Calculated properties

1. asymmetric coincidence-site-lattice GB in bcc Mo, Σ = 75, 52.2°, (3 4̄ 0)/(2 1̄1 10), with C interstitial, site ranked 2 of 140 from the most stable by a learned potential, 0.67 solute atoms per nm²: RPBE (remark: not checked against measurements) E_seg relative to the most stable site in bulk Mo (negative if bound) -1.99 eV